Calculated properties

## TiCo₂Al in P4/mmm
MACE-MPA-0 (machine-learned potential) results
volume: 12 Å³ per atom

## In3Ga2As5 in Cm, neutral Ga-on-In antisite (site 2 of 3), 30-atom cell, from the pure elements
PBEsol results
defect formation energy: -0.3 eV

## Al₇Te₁₀ in R32, neutral Te vacancy defect (Vac_Te) (site 1 of 5), 34 atoms/cell
LDA results
calculated widest gap near the Fermi level: 0.783 eV
calculated gap between filled and empty levels: 0.783 eV

## Ag₂Cd in Immm
r2SCAN results
density of states within about 0.2 eV of the Fermi level: 0.287 states/eV per atom

## EuAgAs in P6₃/mmc, neutral As vacancy defect (Vac_As), 24-atom host supercell, chemical potentials taken from the elemental phases
PBE results
defect formation energy: 2.7 eV

## L10 PtZn, (110) face, 6.1 Å thick film
LDA results
remark: doubtful
density of states within about 0.2 eV of the Fermi level: 0.331 states/eV per atom

## MoRu in P-6m2, neutral Ru vacancy, 36-atom cell, Mo-rich
PET-OMat-S (machine-learned potential) results
defect formation energy: 2.7 eV

## alpha-Hf, (10-10) face, 11.0 Å thick film
PBEsol results
work function: 4.0 eV
expt.: Hf (hcp, P63/mmc): work function = 3.9 eV (photoemission)

## NiZnInBi in P3m1, (11-20) face, 6.4 Å thick film
AM05 results
density of states within about 0.2 eV of the Fermi level: 0.650 states/eV per atom

## CdTe
PET-MAD-S 1.6+D3(BJ) (machine-learned potential) results
longitudinal speed of sound in a polycrystal: 3.059 km/s
transverse speed of sound in a polycrystal: 1.359 km/s
elastic Debye temperature: 140.3 K
expt.: longitudinal speed of sound = 3.4 km/s (zincblende, 300 K), transverse speed of sound = 1.7 km/s (zincblende, 300 K), Debye temperature = 163 K (sphalerite, 0 K)

## BaAu₂ in P6/mmm, neutral Ba vacancy defect (Vac_Ba), 36 atoms/cell
r2SCAN results
density of states within about 0.4 eV of the Fermi level: 0.262 states/eV per atom

## MgAgAs-type ScAuSn, (110) face, 16.1 Å thick film
HSE06 results
calculated band gap: 0.0 eV